We ran r²SCAN + spin-orbit coupling on hole-type charge carriers in Ag₂S in Cmcm and found that its Seebeck coefficient at 900 K (doping 1e+18 per cm³) is 772 μV/K, its Seebeck coefficient at 900 K (doping 1e+19 per cm³) is 575 μV/K, its Seebeck coefficient at 900 K (doping 1e+20 per cm³) is 378 μV/K and its Seebeck coefficient at 900 K (doping 1e+21 per cm³) is 191 μV/K.
We ran HSE06 + spin-orbit coupling on holes in InO in I4/mmm and found that its Seebeck coefficient at 900 K (doping 1e+18 per cm³) is 662 μV/K, its Seebeck coefficient at 900 K (doping 1e+19 per cm³) is 464 μV/K, its Seebeck coefficient at 900 K (doping 1e+20 per cm³) is 268 μV/K and its Seebeck coefficient at 900 K (doping 1e+21 per cm³) is 97 μV/K.
We ran r²SCAN + spin-orbit coupling on holes in BaY2PdO5 in P4/mbm and found that its Seebeck coefficient at 900 K (doping 1e+18 per cm³) is 862 μV/K, its Seebeck coefficient at 900 K (doping 1e+19 per cm³) is 663 μV/K, its Seebeck coefficient at 900 K (doping 1e+20 per cm³) is 465 μV/K and its Seebeck coefficient at 900 K (doping 1e+21 per cm³) is 266 μV/K.
We ran HSE06 + spin-orbit coupling on electron transport in KSb₂ in C2/m and found that its Seebeck coefficient at 900 K (doping 1e+18 per cm³) is -269 μV/K, its Seebeck coefficient at 900 K (doping 1e+19 per cm³) is -335 μV/K, its Seebeck coefficient at 900 K (doping 1e+20 per cm³) is -194 μV/K and its Seebeck coefficient at 900 K (doping 1e+21 per cm³) is -84 μV/K.
We ran r²SCAN + spin-orbit coupling on hole-type charge carriers in Sc₃InS₆ in R3 and found that its Seebeck coefficient at 900 K (doping 1e+18 per cm³) is 742 μV/K, its Seebeck coefficient at 900 K (doping 1e+19 per cm³) is 544 μV/K, its Seebeck coefficient at 900 K (doping 1e+20 per cm³) is 350 μV/K and its Seebeck coefficient at 900 K (doping 1e+21 per cm³) is 178 μV/K.
We ran r²SCAN + spin-orbit coupling on electron transport in Ru₃Al₂Si₃ in P1̄ (remark: The undoped crystal's own electrons and holes change the coefficient by 10 μV/K or more up to 10¹⁸ per cm³ at 300 K, up to 10²⁰ at 600 K and up to 10²⁰ at 900 K, and the second set's often at heavier doping and lower temperature too. Those values, of which some even have their sign reversed, hang on the gap, and on giving electrons and holes the same relaxation time. HSE06 gives these bands a gap of 0.60 eV) and found that its Seebeck coefficient at 900 K (doping 1e+18 per cm³) is 158 μV/K, its Seebeck coefficient at 900 K (doping 1e+19 per cm³) is 143 μV/K, its Seebeck coefficient at 900 K (doping 1e+20 per cm³) is -67 μV/K and its Seebeck coefficient at 900 K (doping 1e+21 per cm³) is -164 μV/K.
We ran r²SCAN + spin-orbit coupling on electron transport in CaBeB₂O₅ in P2₁/c and found that its Seebeck coefficient at 900 K (doping 1e+18 per cm³) is -658 μV/K, its Seebeck coefficient at 900 K (doping 1e+19 per cm³) is -460 μV/K, its Seebeck coefficient at 900 K (doping 1e+20 per cm³) is -270 μV/K and its Seebeck coefficient at 900 K (doping 1e+21 per cm³) is -123 μV/K.
When electrons in SrCd2Sb2 in P-3m1 is calculated with HSE06 + spin-orbit coupling, the Seebeck coefficient at 900 K (doping 1e+18 per cm³) is -189 μV/K, the Seebeck coefficient at 900 K (doping 1e+19 per cm³) is -282 μV/K and the Seebeck coefficient at 900 K (doping 1e+20 per cm³) is -136 μV/K.
We ran r²SCAN + spin-orbit coupling on electrons in CsNaSe in P4/nmm and found that its Seebeck coefficient at 900 K (doping 1e+18 per cm³) is -525 μV/K, its Seebeck coefficient at 900 K (doping 1e+19 per cm³) is -333 μV/K and its Seebeck coefficient at 900 K (doping 1e+20 per cm³) is -179 μV/K.
When electron transport in Sm₄O₄Se₃ in Amm2 is calculated with HSE06, the Seebeck coefficient at 900 K (doping 1e+18 per cm³) is -632 μV/K, the Seebeck coefficient at 900 K (doping 1e+19 per cm³) is -434 μV/K, the Seebeck coefficient at 900 K (doping 1e+20 per cm³) is -244 μV/K and the Seebeck coefficient at 900 K (doping 1e+21 per cm³) is -83 μV/K.
When hole-type charge carriers in Cs(NH₃)NH₂ in Pnma is calculated with HSE06 + spin-orbit coupling (remark: The holes are so heavy that they may hop rather than move in bands, which the calculation assumes), the Seebeck coefficient at 900 K (doping 1e+18 per cm³) is 815 μV/K, the Seebeck coefficient at 900 K (doping 1e+19 per cm³) is 617 μV/K, the Seebeck coefficient at 900 K (doping 1e+20 per cm³) is 418 μV/K and the Seebeck coefficient at 900 K (doping 1e+21 per cm³) is 214 μV/K.
We ran r²SCAN + spin-orbit coupling on hole-type charge carriers in SrGaPO in P6₃mc and found that its Seebeck coefficient at 900 K (doping 1e+18 per cm³) is 678 μV/K, its Seebeck coefficient at 900 K (doping 1e+19 per cm³) is 480 μV/K, its Seebeck coefficient at 900 K (doping 1e+20 per cm³) is 285 μV/K and its Seebeck coefficient at 900 K (doping 1e+21 per cm³) is 108 μV/K.
We ran HSE06 + spin-orbit coupling on electron transport in NaAu(SO₄)₂ in P2₁/c (remark: The electrons are so heavy that they may hop rather than move in bands, which the calculation assumes) and found that its Seebeck coefficient at 900 K (doping 1e+18 per cm³) is -828 μV/K, its Seebeck coefficient at 900 K (doping 1e+19 per cm³) is -629 μV/K, its Seebeck coefficient at 900 K (doping 1e+20 per cm³) is -430 μV/K and its Seebeck coefficient at 900 K (doping 1e+21 per cm³) is -225 μV/K.
When hole-type charge carriers in CuHg₂AlSe₄ in I4̄ is calculated with HSE06 + spin-orbit coupling, the Seebeck coefficient at 900 K (doping 1e+18 per cm³) is 509 μV/K, the Seebeck coefficient at 900 K (doping 1e+19 per cm³) is 505 μV/K, the Seebeck coefficient at 900 K (doping 1e+20 per cm³) is 314 μV/K and the Seebeck coefficient at 900 K (doping 1e+21 per cm³) is 150 μV/K.
When electrons in monoclinic AlNbO4 in C2/m is calculated with r²SCAN + spin-orbit coupling, the Seebeck coefficient at 900 K (doping 1e+18 per cm³) is -765 μV/K, the Seebeck coefficient at 900 K (doping 1e+19 per cm³) is -566 μV/K, the Seebeck coefficient at 900 K (doping 1e+20 per cm³) is -369 μV/K and the Seebeck coefficient at 900 K (doping 1e+21 per cm³) is -181 μV/K.
We ran HSE06 + spin-orbit coupling on hole-type charge carriers in C₃H₉Li₂NO₇S in P1̄ (remark: The holes are so heavy that they may hop rather than move in bands, which the calculation assumes) and found that its Seebeck coefficient at 900 K (doping 1e+18 per cm³) is 875 μV/K, its Seebeck coefficient at 900 K (doping 1e+19 per cm³) is 677 μV/K, its Seebeck coefficient at 900 K (doping 1e+20 per cm³) is 479 μV/K and its Seebeck coefficient at 900 K (doping 1e+21 per cm³) is 281 μV/K.
When electron transport in Ag₂HgSiSe₂S₂ in Fmm2 is calculated with r²SCAN + spin-orbit coupling (remark: The undoped crystal's own electrons and holes change the coefficient by 10 μV/K or more up to 10¹⁸ per cm³ at 600 K and up to 10¹⁹ at 900 K, and the second set's often at heavier doping and lower temperature too. Those values hang on the gap, and on giving electrons and holes the same relaxation time. r2SCAN usually makes a gap too narrow. HSE06 gives these bands a gap of 1.08 eV), the Seebeck coefficient at 900 K (doping 1e+18 per cm³) is -213 μV/K, the Seebeck coefficient at 900 K (doping 1e+19 per cm³) is -212 μV/K and the Seebeck coefficient at 900 K (doping 1e+20 per cm³) is -112 μV/K.
When hole-type charge carriers in MgTiTeO₆ in P3̄1c is calculated with HSE06 + spin-orbit coupling, the Seebeck coefficient at 900 K (doping 1e+18 per cm³) is 889 μV/K, the Seebeck coefficient at 900 K (doping 1e+19 per cm³) is 691 μV/K, the Seebeck coefficient at 900 K (doping 1e+20 per cm³) is 492 μV/K and the Seebeck coefficient at 900 K (doping 1e+21 per cm³) is 294 μV/K.
We ran r²SCAN + spin-orbit coupling on electron transport in In₂S₃ in Cmc2₁ and found that its Seebeck coefficient at 900 K (doping 1e+18 per cm³) is -426 μV/K, its Seebeck coefficient at 900 K (doping 1e+19 per cm³) is -235 μV/K and its Seebeck coefficient at 900 K (doping 1e+20 per cm³) is -85 μV/K.
We ran r²SCAN + spin-orbit coupling on hole-type charge carriers in GaAl₃N₄ in P4̄3m and found that its Seebeck coefficient at 900 K (doping 1e+18 per cm³) is 850 μV/K, its Seebeck coefficient at 900 K (doping 1e+19 per cm³) is 651 μV/K, its Seebeck coefficient at 900 K (doping 1e+20 per cm³) is 453 μV/K and its Seebeck coefficient at 900 K (doping 1e+21 per cm³) is 257 μV/K.
When electron transport in CaZn₂(PO₄)₂ in P1̄ is calculated with HSE06 + spin-orbit coupling, the Seebeck coefficient at 900 K (doping 1e+18 per cm³) is -552 μV/K, the Seebeck coefficient at 900 K (doping 1e+19 per cm³) is -356 μV/K and the Seebeck coefficient at 900 K (doping 1e+20 per cm³) is -171 μV/K.
When hole-type charge carriers in Sr₃GeS₄ in Pmn2₁ is calculated with HSE06 + spin-orbit coupling, the Seebeck coefficient at 900 K (doping 1e+18 per cm³) is 645 μV/K, the Seebeck coefficient at 900 K (doping 1e+19 per cm³) is 447 μV/K, the Seebeck coefficient at 900 K (doping 1e+20 per cm³) is 252 μV/K and the Seebeck coefficient at 900 K (doping 1e+21 per cm³) is 88 μV/K.
When hole-type charge carriers in MgCdTeSe in R3m is calculated with r²SCAN + spin-orbit coupling, the Seebeck coefficient at 900 K (doping 1e+18 per cm³) is 581 μV/K, the Seebeck coefficient at 900 K (doping 1e+19 per cm³) is 384 μV/K, the Seebeck coefficient at 900 K (doping 1e+20 per cm³) is 195 μV/K and the Seebeck coefficient at 900 K (doping 1e+21 per cm³) is 72 μV/K.
When hole-type charge carriers in CsK₂Ho(PO₄)₂ in P3̄m1 is calculated with HSE06 (remark: The holes are so heavy that they may hop rather than move in bands, which the calculation assumes), the Seebeck coefficient at 900 K (doping 1e+18 per cm³) is 866 μV/K, the Seebeck coefficient at 900 K (doping 1e+19 per cm³) is 668 μV/K, the Seebeck coefficient at 900 K (doping 1e+20 per cm³) is 469 μV/K and the Seebeck coefficient at 900 K (doping 1e+21 per cm³) is 270 μV/K.